First-principles data

We ran HSE06 on Ti4SnBiN2 (P-6m2) and found that its electronic density of states near the Fermi level (within about 0.4 eV) is 0.431 states/eV per atom.